DFT results

We ran r²SCAN on rhombohedral BaRh6Ga12 (No. 166) and found that its formation energy per atom is -0.61 eV per atom.
We ran r²SCAN on orthorhombic DyY3V4O16 (No. 21) and found that its formation energy per atom is -3.30 eV per atom.
We ran r2SCAN+rVV10 on YbAtF (P4/nmm) and found that its formation energy per atom is -2.80 eV per atom.
We ran r2SCAN+U on AgNpO2(SeO3) (P21/c) and found that its formation energy per atom is -1.83 eV per atom.